First-principles data

r2SCAN+rVV10 gives tetragonal Cs₂(SH)(SeH) in #83 a shear modulus μ of 11 GPa and an elastic modulus (E) of 27 GPa.
r2SCAN+U predicts that O1-NiO2 in P-3m1 has a shear modulus μ of 43 GPa and an elastic modulus (E) of 106 GPa.
DFT-r2SCAN predicts that La2PdGa in Imma has a shear modulus μ of 23 GPa and an elastic modulus (E) of 60 GPa.
r2SCAN+rVV10 gives tetragonal Cd₂SbI in #122 a shear modulus μ of 8 GPa and an elastic modulus (E) of 22 GPa.
DFT-PBEsol predicts that hexagonal close-packed Ir has a shear modulus μ of 162 GPa and an elastic modulus (E) of 427 GPa. When Ir (fcc, Fm-3m) is measured, the shear modulus is 209 GPa and the Young's modulus is 517 GPa (293 K, static).
DFT-r2SCAN gives triclinic Mg₃Zn₁₅Ge₂F₄₀ in #1 a shear modulus μ of 35 GPa and an elastic modulus (E) of 94 GPa.
DFT-r2SCAN gives trigonal Au₂Al₃Pb in #164 a shear modulus μ of 24 GPa and an elastic modulus (E) of 66 GPa.
r2SCAN+rVV10 predicts that monoclinic Ge₃Se₄ in #12 has a shear modulus μ of 25 GPa and an elastic modulus (E) of 66 GPa.
r2SCAN+rVV10 gives cubic CdTe in #223 a shear modulus μ of 7 GPa and an elastic modulus (E) of 20 GPa. When CdTe (F-43m) is measured, the shear modulus is 14.2 GPa and the Young's modulus is 35.9 GPa (ceramic, 298 K, hot pressed).
DFT-r2SCAN predicts that Be2GaAl3O8 in P21/c has a shear modulus μ of 151 GPa and an elastic modulus (E) of 372 GPa.
r2SCAN+rVV10 predicts that tetragonal AgGa₅S₈ in #81 has a shear modulus μ of 27 GPa and an elastic modulus (E) of 68 GPa.
DFT-r2SCAN predicts that hexagonal MnAs in #194 has a shear modulus μ of 43 GPa and an elastic modulus (E) of 108 GPa.